First-principles data

Formula & Case & Functional & Remark & Result \\
\hline
dissociation of adsorbed CH₃ into adsorbed CH₂ and H on Mo(321) with 7.2 preadsorbed CH₃ per nm² & slab area 1.11 × 10⁻¹⁴ cm² per cell & optB88-vdW//rev-vdW-DF2 & not checked against measurements; the search may have missed a lower arrangement of the layer & reaction energy at infinite separation of the adsorbed species -0.49 eV \\
reaction Ru(acac)* + H* → Ru* + Hacac* on Al/Ru-terminated RuAl(110) & Hacac: acetylacetone (enol), acac: acetylacetonate & optB88-vdW//rev-vdW-DF2 & this method puts whole depositions too far uphill & reaction energy at infinite separation of the adsorbed species 0.76 eV \\
dissociation HfBr* → Hf* + Br* on Hf/N-terminated HfN(100) & - & RPBE//rev-vdW-DF2 & this method puts whole depositions too far uphill & reaction energy at infinite separation of the adsorbed species 0.46 eV \\
amorphous SiO2 with 4.1 OH per nm² & reaction O-H* + O-Y(OH)2* → (O)2Y(OH)* + H2O (condensation; following O-H* + YCp3 → O-Y(C5H5)2* + CpH and then O-Y(C5H5)2* + H2O → O-Y(C5H5)(OH)* + CpH and then O-Y(C5H5)(OH)* + H2O → O-Y(OH)2* + CpH; the grafted Y is bonded to two O and one OH of the surface), 1.45 nm² cell & r2SCAN+rVV10 & not checked against measurements; a surface group had already gained or lost an atom, unlike in the equation; may be largely strain; one patch of a glass that a learned potential made; the starting fragment isn't quite the equation's & energy of reaction including desorption of the gaseous product 0.84 eV; reaction energy with the products still adsorbed -0.14 eV; E_des of the gas-phase product 0.98 eV \\
step CH₃CH₂I* → C₂H₅* + I* on DMBD-precovered Ru(0001) (1.3 DMBD/nm²) & 1.59 nm² cell, dmbd: 2,3-dimethylbutadiene & rev-vdW-DF2 & not checked against measurements & reaction energy at infinite separation of the adsorbed species -1.50 eV \\
dissociation of adsorbed CH₃CHCH₂ into CH₃CHCH* and H* on Al-terminated NiAl(100) & - & RPBE//rev-vdW-DF2 & not checked against measurements & reaction energy at infinite separation of the adsorbed species 0.25 eV \\
H₂* dissociation to 2 H* on Rh(111) pre-covered with 11.9 F atoms/nm² & slab area 1.01 × 10⁻¹⁴ cm² per cell & r2SCAN+rVV10//rev-vdW-DF2 & not checked against measurements; the slab's lower magnetic state isn't used & reaction energy at infinite separation of the adsorbed species 0.56 eV \\
cyclo[C(O)CCH₂CH₂CHCCH₂CH₂]_ad + O_ad → cyclo[C(O)CCHCH₂CHCCH₂CH₂]_ad + OH_ad on the (111) surface of Pt & - & rev-vdW-DF2 & not checked against measurements & reaction energy at infinite separation of the adsorbed species -0.48 eV \\
Ge(111), with one H on each top Ge atom & etch step (*Ge)SiBr3 → *GeBr + SiBr2(g) (SiBr2 leaving), 1.25 nm² cell & r2SCAN+rVV10 & this method missed its lab check on desorption & reaction energy E_rxn with the separated products as the final state 2.04 eV; desorption energy E_des of the volatile product 0.52 eV \\
H transfer from adsorbed SiH₃Br to the Si/Ti-terminated C54-TiSi₂(131) surface (unit cell with a < b < c) to give SiH₂Br* and H* & - & RPBE//rev-vdW-DF2 & not checked against measurements & reaction energy at infinite separation of the adsorbed species -0.26 eV \\
cyclo[C(O)CCHCHCHCH]_ads → cyclo[CCCHCHCHCH]_ads + O_ads at the iridium (100) surface & - & rev-vdW-DF2 & not checked against measurements & reaction energy at infinite separation of the adsorbed species -0.44 eV \\
a-Si₃N₄ with coverages of 4.3 nm⁻² for F and 4.3 nm⁻² for NH & etch step (*N)SiF3 + HF(g) + H2O(g) → *NH + H2O(g) + SiF4(g) (HF breaking the last Si-N back bond, with H2O as the proton's relay; once the site has reacted with 2 HF), Si center with bond distances of 1.57, 1.57 and 1.58 Å to F and 1.68 Å to N before reaction, 1.68 Å bond cleaved, 1.16 nm² simulation cell & RPBE//r2SCAN+rVV10 & not checked against measurements; its edge-sharing tetrahedra may be unusually reactive; one patch of a glass that a learned potential made; one site of one small amorphous model; the reference surface relaxed to a lower form; the surface is metastable, as it has a lower form & reaction energy from separated reactants to separated products -0.76 eV; final-state energy relative to the separated reactants (products still adsorbed) -0.80 eV; total desorption energy of the two gaseous products 0.04 eV \\